Task: estimate the r2SCAN result for a (100)-oriented surface of BaTi2O5 (BT2) (Pnma) (outermost layer Ba, subsurface O and O, from the bulk band edges).
Answer: conduction band minimum below the vacuum level 1.65 eV

Task: estimate the r2SCAN result for a (10-1)-oriented surface of VAs2 (vanadium diarsenide) (C2/m) (outermost layer As, subsurface As and V).
Answer: outward displacement of the outermost As atoms relative to the slab centre -0.10 Å